First-principles data

ordered W₀.₅Mo₀.₅O₃ in P4mm, tetragonal, pressurized to 4.5 GPa | GGA-PBE (remark: doubtful) | lattice constant c 3.964 Å | shortest distance from W to its first shell of neighbours 1.768 Å